DFT results

Calculations on the reaction GeH4(g) → GeH3* + H* (dissociative adsorption) at neighbouring atoms of two dimers in one row (bare Ge and bare Ge) on clean Ge(001)-2x1 (2.56 nm² supercell) with r²SCAN+rVV10 yield a d(Ge–Ge) at the TS (bond formed) of 2.93 angstrom, a R(H-Ge) in the transition-state geometry, new bond of 1.76 angstrom, a R(Ge-H) in the transition-state geometry, bond broken of 1.81 angstrom and a lower bound on the imaginary frequency of the transition state of 328 1/cm.
Calculations on the reaction Ge2H6(g) → GeH3* + GeH3* (dissociative adsorption; the two halves go to facing atoms of two dimer rows) at whichever two nearby dimer atoms give the lowest path (bare Ge and bare Ge) on clean, 2×1-reconstructed three-layer Ge film on Si(001) (2.36 nm² supercell) with r²SCAN+rVV10 yield a Ge-Ge distance at the transition state (a bond that the reaction forms, shorter of two) of 2.72 Å, a Ge-Ge distance at the transition state (a bond that the reaction forms, longer of two) of 2.91 Å, a R(Ge-Ge) in the transition-state geometry, bond broken of 2.68 angstrom and a lower bound on the imaginary frequency of the transition state of 112 1/cm.